Calculated properties

r2SCAN+U gives MoWScO6 (P-31c, no. 163) a magnetic moment per atom of 0.00 μB per atom. r2SCAN+rVV10 predicts that CrCs2As2 (Ibam, no. 72) has a magnetic moment per atom of 0.40 μB per atom.